First-principles data

W2B (I4/mcm), W migration by the vacancy mechanism, path: the easiest that leads in all three directions / r2SCAN on a learned potential's paths / activation energy for migration in all three dimensions: 3.26 eV
Mg₂P₂Se₆ (R-3, #148), I atom occupying a Se lattice site / r2SCAN+rVV10 with HSE06 band edges / trap level Et − Ev (0/+): 1.55 eV / trap depth Ec − Et (0/+): 1.45 eV / trap level Et − Ev (−/0): 1.98 eV / trap depth Ec − Et (−/0): 1.02 eV
(TaₓTi₁₋ₓ)₂GaC (x = 0.25) (P6₃/mmc, #194), random solid solution / r2SCAN / average Ta–C bond length: 2.15 angstrom / average Ti–C bond length: 2.12 angstrom
BaO₄Sr₃ (Cmmm, #65), Ba monovacancy / HSE06 (remark: further charges may be stable) / trap level Et − Ev (2−/−): 0.67 eV / trap depth Ec − Et (2−/−): 3.50 eV
CdInS₄Y (Imma, #74), neutral Cd monovacancy, in the cadmium-rich limit / r2SCAN / ΔEf: 4.41 eV
(110) CdHg₃S₄ surface (I-42m, #121), top layer HgCdS₂, then Hg₂S₂, from the bulk band edges / r2SCAN+rVV10 / E_vac − E_VBM: 5.86 eV
BaHf2O5 (C2/m), (001) surface, ending in half a plane of Ba over O, from the bulk band edges / HSE06 / E_vac − E_VBM: 4.85 eV
AgIn₂PSe₂ (I-4m2, #119), Se monovacancy, under the most favorable growth conditions for the defect / r2SCAN+rVV10 with HSE06 band edges / defect formation energy of the +2 charge state for EF at the valence band edge: 1.70 eV / defect formation energy of the +1 charge state for EF at the valence band edge: 1.94 eV / defect formation energy of the 0 charge state for EF at the valence band edge: 1.59 eV / defect formation energy of the -1 charge state for EF at the valence band edge: 2.43 eV / defect formation energy of the -2 charge state for EF at the valence band edge: 3.65 eV
Ag₂CdO₄ (I4₁/a, #88), Co atom occupying a Cd lattice site / r2SCAN with HSE06 band edges (remark: further charges may be stable) / trap level Et − Ev (0/+): 1.34 eV / trap depth Ec − Et (0/+): 0.82 eV
(001) CrCs₂F₁₀H₄ surface (P2₁/c, #14), top layer a half-occupied layer of F, then H, a half-occupied layer of F and Cs, from the bulk band edges / r2SCAN+U / E_vac − E_VBM: 8.17 eV
KP₃Si₂ (C2/c, #15), H interstitial / HSE06 / trap level Et − Ev (0/+): 1.64 eV / trap depth Ec − Et (0/+): 0.04 eV
Sr2BN2F (Pnma), C on N's site, site 4c at 0.15 0.25 0.93, in the growth that favours it most / r2SCAN with HSE06 band edges / midgap formation energy: 1.40 eV
W2N (P63/mmc), dilute Ta solute on W's site / r2SCAN / dissolution enthalpy under solute-saturated conditions: 0.93 eV / solute misfit volume: 1.9 Å³ per solute atom / strongest impurity–vacancy binding energy (vacancy on a neighbouring site): 0.10 eV
(010) Ca₃InMg surface (Cmcm, #63), top layer 2 Ca, then MgIn / r2SCAN / Δz of surface Ca (positive away from the slab center): -0.05 angstrom
monoclinic HfO₂, Ti-Al pair (Ti(Hf)–Al(Hf)) / HSE06 / spin magnetic moment in the 0 charge state: 1 μ_B / spin magnetic moment in the -1 charge state: 0 μ_B / spin magnetic moment in the -2 charge state: 1 μ_B / spin magnetic moment in the -3 charge state: 2 μ_B
Sr2CaSnTe4 (P2/m), (10-1) surface, ending in SrSnTe2 over SrCaTe2, from the bulk band edges / HSE06 / electron affinity χ: 2.67 eV
AlGeLa (I4₁md, #109), isolated As impurity / r2SCAN (remark: it replaces Ge) / dissolution enthalpy under solute-saturated conditions: 1.06 eV / solute misfit volume: 0.3 Å³ per solute atom
(10-10) Ge₃PrV surface (P6₃/mmc, #194), top layer Ge, then Pr / r2SCAN / work function φ: 4.15 eV
FLa₃Mo₄O₁₆ (P-1, #2), O monovacancy, 2i site, fractional coordinates 0.45, 0.83, 0.0, growth regime where this defect forms most readily / r2SCAN with HSE06 band edges (remark: further charges may be stable) / midgap formation energy: 0.21 eV
Sr3AlAs3 (Cmce), As on Al's site / r2SCAN+rVV10 with HSE06 band edges / free-to-bound emission linewidth at 300 K (electron capture in charge state +1): 0.30 eV
(10-2) Te₃Ti₂ surface (P2₁/m, #11), top layer Te, then Te, Ti and Ti / r2SCAN+rVV10 / on-site magnetic moment μ of the outermost Ti atoms: 0.61 μ_B
MgO₄S (Cmcm, #63) / r2SCAN / ΔE_hull: 0.0 meV/atom / cohesive energy: 4.79 eV/atom / theoretical density: 3.02 g/cm³; vs measured: density 2.93 g/cm³; MgO4S (phase not stated): cohesive energy 2708.1 kJ/mol, or 4.6779 eV per atom (298.15 K, atomisation enthalpy at 298 K)
CsK2Sb (Fm-3m), Te on Sb's site / HSE06 (remark: further charges may be stable) / trap level Et − Ev (0/+): 1.76 eV / trap depth Ec − Et (0/+): 0.01 eV
S₂Zr (P6₃mc, #186), H interstitial / HSE06 (remark: further charges may be stable) / trap level Et − Ev (−/+): 1.74 eV / trap depth Ec − Et (−/+): 0.04 eV
(10-1) CuSeTe₂Y₄ surface (P2/m, #10), top layer Y, then TeSe / r2SCAN+rVV10 / work function φ: 2.98 eV
rhombohedral YOF (R-3m), neutral Y vacancy, Y-rich / r2SCAN / unrelaxed formation energy E_f: 16.14 eV / net moment change: 1 μ_B
(100) CoO₈P₂Sr₂ surface (P2₁/c, #14), top layer O, then Sr, from the bulk band edges / r2SCAN+U / E_vac − E_VBM: 5.50 eV
(001) N₁₀Sc₅Zr₄ surface (C2/m, #12), top layer a half-occupied layer of N, then ZrN / r2SCAN / surface energy γ: 1.83 J/m^2
ClInS₄Sb₂ (C2/m, #12), S antisite on the Cl site, under the most favorable growth conditions for the defect / r2SCAN+rVV10 with HSE06 band edges / defect formation energy of the +1 charge state for EF at the valence band edge: 1.35 eV / defect formation energy of the 0 charge state for EF at the valence band edge: 1.22 eV / defect formation energy of the -1 charge state for EF at the valence band edge: 1.24 eV
C₈H₆Cl₂O₄ (Pnma, #62), C monovacancy, Wyckoff position 8d at (0.01, 0.59, 0.71), chemical potentials set by the host's decomposition phases / r2SCAN+rVV10 with HSE06 band edges / defect formation energy of the 0 charge state for EF at the valence band edge: -0.02 eV
(100) CCa₅O₁₁Si₂ surface (P2₁/c, #14), top layer 2 O, then Ca, from the bulk band edges / r2SCAN / E_vac − E_VBM: 7.41 eV
CsS₂Tm (R-3m, #166), Cs antisite on the Tm site / r2SCAN+rVV10 with HSE06 band edges (remark: further charges may be stable) / ZPL (e⁻ capture at q = -1): 1.79 eV / reorganization energy for electron capture by the q = -1 defect: 0.52 eV / average vibrational quantum for electron capture by a centre of charge -1: 20 meV / Huang–Rhys factor (lower bound) for electron capture in the -1 charge state: 26.6 / configuration-coordinate crossing-point barrier for electron capture by the -1 charge state: 0.77 eV / luminescence band maximum for radiative capture of an electron by the defect with charge -1: 1.27 eV